compound	symmetry	system	functional	remark	electron band mass [m0]
LiAg3Cl4	I-42m	-	WC	-	0.38
K2CdGeSe2S2	C2	-	DFT (LDA)	doubtful: the result may owe much to the strain of another method's geometry	0.24
La3Al5SnO14	P321	-	DFT-r2SCAN	-	0.55
KRbSn2SO2	C2/m	-	DFT (LDA)	-	0.12
Ag2TeI6	R-3	-	HSE06+D3	-	1.40
PbGaF5	C2/c	-	AM05	-	0.56
Cd4HgTe5	Cm	-	WC	-	0.03
Sc5Ga2N7	C2/m	-	TASK	-	0.42
Cs2ZrCl4Br2	C2/m	-	HSEsol	doubtful	2.23
InSb3Se2Te4	Pm	-	HLE17	-	0.36
KNa2VO4	I-42m	-	DFT-r2SCAN	-	2.38
ordered BeSn0.5Si0.5Sb0.5As1.5	P1	-	DFT-HSE06	-	0.28
Te2Se	R3m	2D sheet, 1 monolayer	HSE06+D3(BJ)	-	0.11
Hg6AsP3Cl4	P1	-	vdW-DF-C09	-	0.37
SrPdF6	R-3m	-	TASK	doubtful	1.94
K2CdSnS4	I-4	-	vdW-DF2	-	0.32
CsPbI2Cl	Pmn2_1	-	DFT-r2SCAN	-	0.63
Li4CuNBr2	Immm	-	DFT-r2SCAN	doubtful	0.40
SnGeZrF8	Cm	-	r2SCAN+rVV10	doubtful	1.27
ordered LiBSe1.5S0.5	C2	-	rMS-RPBEl	-	0.43
SiGeS2Se2	P21	-	r2SCAN+D3(BJ)	-	0.90
Rb4I7Cl	Amm2	-	r2SCAN-L	-	1.09
Zn4In2AsPN8	Pm	-	mBEEF	-	0.20
SnSSe	P6_3mc	2D sheet, 1 monolayer	DFT (LDA)	-	0.33
Na10AsPO8Te2	P-4m2	-	DFT-PBEsol	-	0.34
CaPb4TeSe4	I4/m	-	DFT-r2SCAN	-	0.21
ordered ReS0.5Se0.5Te	P-1	2D sheet, 2-layer-thick film	optB88-vdW	-	1.66
Bi6Se2S4Te3	Cm	-	GAM	-	0.18
ordered K2LiAs0.5Sb0.5	Amm2	-	DFT-PBEsol	-	0.15
Mg3HgTe3Se	R3m	-	mBEEF	doubtful	0.18
Na2ZrCl6	R-3	2D sheet, 4-layer-thick film	r2SCAN+D3(BJ)-ATM	doubtful	2.62
Mo2Se3Te	C2/m	-	optB88-vdW	-	0.70